Task: estimate the transition-state theory on optB88-vdW//r2SCAN+rVV10 (no better than guessing on published processes) result for the initial uptake of bis(cyclopentadienyl)dihydridomolybdenum with no inhibitor on clean Co(0001) surface versus an a-SiO<sub>2</sub> surface with 4.1 OH groups per nm² (precursor gas at 10 Pa) (remark: r2SCAN+rVV10 missed its lab check on sticking probabilities; first steps on ideal surfaces, not a film's selectivity; one patch of a glass that a learned potential made; the limits are for a further step that takes 1 s or no time; the slab has a lower form; this approach missed its lab check on selectivity; uptake on Co(0001) may be too high; uptake on SiO2 may be too high).
Answer: lower limit of log10 of the uptake rate on Co(0001) over that on SiO2 (150 °C) 0.0, lower limit of log10 of the uptake rate on Co(0001) over that on SiO2 (250 °C) 1.1, upper limit of log10 of the uptake rate on Co(0001) over that on SiO2 (150 °C) 2.9 and upper limit of log10 of the uptake rate on Co(0001) over that on SiO2 (250 °C) 3.2